Simulation summary

With r2SCAN, we obtain for Pb₃Cu₂GeAs₆ (space group #1) a formation energy of 0.01 eV per atom. Calculations on SnCa₂Te₃ (space group #164) with HSE06 yield a calculated smallest direct gap of 1.779 eV. With PET-OMat-S (machine-learned potential), we obtain for GaLuSe₂ (space group #166) a bulk modulus of 40 GPa. Calculations on Sr2TeBr2 (space group R-3m) (+1.5% uniaxial strain along [0001]) with HSE06+D3 yield a calculated smallest direct gap of 4.003 eV, an energy relative to the unstrained cell of 0.203 meV/atom and a uniaxial stress, positive in tension of 0.179 GPa. Calculations on BaGeO₃ (space group #148) (+1% biaxial strain in the (11-20) plane) with HSE06 yield a calculated band gap of 5.01 eV. With evGW@r²SCAN, we obtain for AlAsO₄ (space group #63) (on the lattice of AlPO4) a calculated band gap of 7.39 eV. Calculations on CdI₂Cl (space group #5) with PBEsol (remark: doubtful: the cell and its end members may not have kept one structure) yield an energy of mixing from CdI3 and CdCl3 in the C2 structure of 21.80 meV/atom. Calculations on Al₃GaAs₃Sb (space group #156) (-2.4% biaxial strain in the (0001) plane) with PBEsol yield a lowest optical phonon at the zone centre (negative if imaginary) of 40.25 cm⁻¹. Calculations on Mg2YFe2 (space group I4/mmm) with HSE06 yield a density of states within about 0.2 eV of the Fermi level of 0.558 states/eV per atom, a spin polarisation near the Fermi level of -10.48 % and a largest spin moment on one atom of 3.052 μB. Calculations on SnCuAu₂ (space group #160) with PBEsol yield a volume of 18.5 Å³ per atom. With r2SCAN, we obtain for SnCdLi₂Te₃Se (space group #8) a formation energy of -0.73 eV per atom. Calculations on BN (space group F-43m) (+3% shear strain between [110] and [001]) with GFN1-xTB (tight binding) yield a lowest optical phonon at the zone centre (negative if imaginary) of 972.8 cm⁻¹. Calculations on GaAl₃P₂As₂ (space group #38) (+1.6% uniaxial strain along [100], other dimensions held) with PBEsol (remark: without LO-TO splitting) yield a highest zone-center phonon of 412 cm⁻¹. Calculations on Sn₄CuPd₂ (space group #166) (at 1 GPa) with LDA yield a density of states within about 0.2 eV of the Fermi level of 0.370 states/eV per atom. With PET-OMAD-S (machine-learned potential), we obtain for AlInSc₃N₅ (space group #160) a volume of 10.9 Å³ per atom. Calculations on Sn₂MgCaO₆ (space group #146) with PBEsol (remark: doubtful) yield a hole mass (harmonic mean over directions) of 2.931 m_e.